formula & symmetry & case & functional & remark & result \\
\hline
CuSi4P3 & Cm & neutral Cu vacancy & r2SCAN meta-GGA & - & change of the net moment by a vacancy 0.00 μB \\
Ac$_{2}$GaN$_{3}$ & C2/c, monoclinic & (010) slab & DD-RSH-CAM, as a correction to r2SCAN+rVV10 & about 1.3 eV more on a face of like energy & ionisation energy by DD-RSH-CAM 2.64 eV; electron affinity by DD-RSH-CAM -0.25 eV \\